First-principles data

With rSCAN, we obtain for PtCuGaAl (space group F-43m) a theoretical electronic band gap of 0.00 eV.